Computed values

compound & case & method & remark & result \\
\hline
amorphous SiO2 with 4.1 OH/nm² & loss peak (mostly the O-H stretch of hydrogen-bonded OH bonded to Si; the higher in wavenumber of 2 such) in the infrared difference spectrum (after less before, reacting groups only, field normal to the surface, 20 cm-1 line width) of the step O-H* + SiMe3Cl → O-SiMe3* + HCl, 1.5 nm² per periodic cell & r²SCAN+rVV10 & such values missed their lab check in r2SCAN+rVV10; one small patch, and a learned potential made the glass; the product may have lower forms & harmonic wavenumber 3676 cm^-1 \\
silicon (001) (clean, 2x1 reconstruction) & band of the symmetric Si-H stretch of SiH2 bonded to two Ge (one mode per cell) at the reacting site after the step SiH2(g) → SiH2* (at the two atoms of one dimer (bare Ge and bare Ge)), 2.4 nm² per periodic cell & r²SCAN+rVV10 & the product may have lower forms & harmonic wavenumber 2206 cm^-1; fundamental frequency in the Morse oscillator model 2128 cm^-1; harmonic freq. (deuterated, H → D) 1577 cm^-1 \\